Calculated properties

Task: estimate the r²SCAN+rVV10 result for the reaction Si-N + HF → Si-F + H-N of one molecule with one Si-N bond in hydrogenated amorphous silicon carbonitride (SiCN:H) with 21% H (modelled as Si46N32C26H28) (at one 1.81 Å bond picked for a low transition state, with the attacked Si bonded to 2 N and 2 C, and the leaving N to 3 Si at angles of 95° and 130° to the bond, at the transition state) (remark: the glass is a bond-switching model; the highest of 2 saddles).
Answer: ν$_{imag}$ (rest of the glass frozen) 95 1/cm, interatomic distance from the attacked Si center to the leaving-group N 1.98 Å, r(Si_attacked–F_molecule) 2.55 Å, d(F_molecule–H_transferred) 1.60 Å and distance of the transferred hydrogen atom from the leaving nitrogen atom 1.05 Å

Task: estimate the r²SCAN+rVV10 result for the reaction B-C + H2O → B-OH + H-C of one molecule with one B-C bond in a-SiBCN (8 at.% H, Si$_{28}$B$_{24}$N$_{54}$C$_8$H$_{10}$ supercell) (at one 1.6 Å bond picked as typical, with the attacked B bonded to 2 N and 1 C, and the leaving C to 4 B at angles of 108°, 118° and 119° to the bond, at the transition state) (remark: the glass is a bond-switching model).
Answer: ν$_{imag}$ (rest of the glass frozen) 921 1/cm, interatomic distance from the attacked B center to the leaving-group C 1.84 Å, r(B_attacked–O_molecule) 1.56 Å, d(O_molecule–H_transferred) 1.31 Å and distance of the transferred hydrogen atom from the leaving carbon atom 1.29 Å

Q: What does r²SCAN+rVV10 give for the reaction Si-O + NH3 → Si-NH2 + H-O of one molecule with one Si-O bond in non-crystalline SiOₓ of composition x = 1.75 (Si$_{40}$O$_{70}$ cell) (at one 1.63 Å bond picked as typical, with the attacked Si bonded to 3 O and 1 Si, and the leaving O to 2 Si at an angle of 144° to the bond, at the transition state) (remark: the glass is a bond-switching model)?
A: The ν$_{imag}$ (rest of the glass frozen) is 325 1/cm, the interatomic distance from the attacked Si center to the leaving-group O is 2.05 Å, the r(Si_attacked–N_molecule) is 1.85 Å, the d(N_molecule–H_transferred) is 1.65 Å and the distance of the transferred hydrogen atom from the leaving oxygen atom is 1.04 Å.

Q: What does r²SCAN+rVV10 give for the reaction Si-O + H2O → Si-OH + H-O of one molecule with one Si-O bond in amorphous porous organosilicate (SiCOH) with a 2:3 molar ratio of methyl groups to silicon (Si$_{27}$C$_{18}$O$_{45}$H$_{54}$ structural model) (representative site, bond length 1.63 Å, first shell of attacked Si: 3 O + 1 C, first shell of leaving O: 2 Si at 134° to the bond, transition-state value) (remark: the glass is a bond-switching model)?
A: The ν$_{imag}$ (rest of the glass frozen) is 133 1/cm, the interatomic distance from the attacked Si center to the leaving-group O is 1.87 Å, the r(Si_attacked–O_molecule) is 1.81 Å, the d(O_molecule–H_transferred) is 1.47 Å and the distance of the transferred hydrogen atom from the leaving oxygen atom is 1.05 Å.

Q: What does r²SCAN+rVV10 give for the reaction Si-N + HF → Si-F + H-N of one molecule with one Si-N bond in Si$_2$N$_2$O with an amorphous structure (saddle-point configuration, one Si–N bond (1.75 Å) picked for low saddle-point energy, attacked Si bound to 4 N, leaving N shared by 3 Si, angles of 115° and 154° with this bond) (remark: a learned potential made the glass; the attacked bond doesn't fully break)?
A: The ν$_{imag}$ (rest of the glass frozen) is 100 1/cm, the interatomic distance from the attacked Si center to the leaving-group N is 1.89 Å, the r(Si_attacked–F_molecule) is 2.37 Å, the d(F_molecule–H_transferred) is 1.37 Å and the distance of the transferred hydrogen atom from the leaving nitrogen atom is 1.12 Å.

Task: estimate the r²SCAN+rVV10 result for the reaction Si-CH3 + H2O → Si-OH + CH4 of one molecule with one Si-CH3 bond in hydrogenated a-SiC containing 42 atom % H (Si$_{40}$C$_{44}$H$_{60}$ supercell) (at one 1.85 Å bond picked for a low transition state, with the attacked Si bonded to 4 C, and the leaving C to 3 H and 1 Si at angles of 105°, 111° and 116° to the bond, at the transition state) (remark: the glass is a bond-switching model).
Answer: ν$_{imag}$ (rest of the glass frozen) 1107 1/cm, interatomic distance from the attacked Si center to the leaving-group C 2.18 Å, r(Si_attacked–O_molecule) 1.99 Å, d(O_molecule–H_transferred) 1.25 Å and distance of the transferred hydrogen atom from the leaving carbon atom 1.34 Å

Task: estimate the r²SCAN+rVV10 result for the reaction Al-O + H2O → Al-OH + H-O of one molecule with one Al-O bond in Al$_2$O$_3$ with an amorphous structure (saddle-point configuration, one Al–O bond (1.72 Å) picked for low saddle-point energy, attacked Al bound to 4 O, leaving O shared by 3 Al, angles of 127° and 148° with this bond) (remark: a learned potential made the glass; other bonds change too; the attacked bond doesn't fully break; a higher saddle may lie on the way).
Answer: ν$_{imag}$ (rest of the glass frozen) 48 1/cm, interatomic distance from the attacked Al center to the leaving-group O 1.70 Å, r(Al_attacked–O_molecule) 2.50 Å, d(O_molecule–H_transferred) 1.29 Å and distance of the transferred hydrogen atom from the leaving oxygen atom 1.13 Å

Task: estimate the r²SCAN+rVV10 result for the reaction Si-C + H2O → Si-OH + H-C of one molecule with one Si-C bond in hydrogenated amorphous silicon carbonitride (SiCN:H) with 39% H (modelled as Si36N22C28H54) (at one 1.89 Å bond picked for a low product, with the attacked Si bonded to 1 H, 1 N and 2 C, and the leaving C to 1 H and 3 Si at angles of 90°, 110° and 146° to the bond, at the transition state) (remark: the glass is a bond-switching model).
Answer: ν$_{imag}$ (rest of the glass frozen) 765 1/cm, interatomic distance from the attacked Si center to the leaving-group C 2.16 Å, r(Si_attacked–O_molecule) 1.99 Å, d(O_molecule–H_transferred) 1.34 Å and distance of the transferred hydrogen atom from the leaving carbon atom 1.26 Å

Task: estimate the r²SCAN+rVV10 result for the reaction Ti-O + HF → Ti-F + H-O of one molecule with one Ti-O bond in TiO$_2$ with an amorphous structure (saddle-point configuration, one Ti–O bond (1.88 Å) picked for low saddle-point energy, attacked Ti bound to 6 O, leaving O shared by 3 Ti, angles of 94° and 131° with this bond) (remark: a learned potential made the glass; the attacked bond doesn't fully break; a higher saddle may lie on the way).
Answer: ν$_{imag}$ (rest of the glass frozen) 103 1/cm, interatomic distance from the attacked Ti center to the leaving-group O 2.03 Å, r(Ti_attacked–F_molecule) 2.18 Å, d(F_molecule–H_transferred) 1.10 Å and distance of the transferred hydrogen atom from the leaving oxygen atom 1.24 Å

Task: estimate the r²SCAN+rVV10 result for the reaction Si-N + H2 → Si-H + H-N of one molecule with one Si-N bond in Si$_3$N$_4$ with an amorphous structure (at the transition state for one representative 1.74 Å Si–N bond, attacked Si coordinated by 4 N, leaving N by 3 Si at 93° and 145° to that bond) (remark: a learned potential made the glass; other bonds change too; the attacked bond doesn't fully break).
Answer: ν$_{imag}$ (rest of the glass frozen) 1316 1/cm, interatomic distance from the attacked Si center to the leaving-group N 1.85 Å, r(Si_attacked–H_mol) for the molecule's attacking atom 1.64 Å, r(attacking H···transferred H) 1.10 Å and distance of the transferred hydrogen atom from the leaving nitrogen atom 1.27 Å

Q: What does r²SCAN+rVV10 give for the reaction B-O + HF → B-F + H-O of one molecule with one B-O bond in borosilicate glass (BSG) with 4 B atoms per 15 Si atoms (Si$_{30}$B$_8$O$_{72}$ cell) (at the transition state for a representative 1.36 Å B–O bond, attacked B coordinated by 3 O, leaving O by 1 B and 1 Si at 125° to the bond) (remark: the glass is a bond-switching model; the attacked bond doesn't fully break)?
A: The ν$_{imag}$ (rest of the glass frozen) is 907 1/cm, the interatomic distance from the attacked B center to the leaving-group O is 1.51 Å, the r(B_attacked–F_molecule) is 1.69 Å, the d(F_molecule–H_transferred) is 1.18 Å and the distance of the transferred hydrogen atom from the leaving oxygen atom is 1.21 Å.